DFT results

1. Ca3GaO [No. 221]: DFT-r2SCAN electronic DOS in a window of about ±0.2 eV centered on the Fermi energy 0.680 states/eV per atom, G_Hill 20.93 GPa, aggregate Young's modulus Y (VRH) 55.83 GPa, elastic constant C11 62.55 GPa, elastic constant C12 52.59 GPa, elastic constant C44 48.47 GPa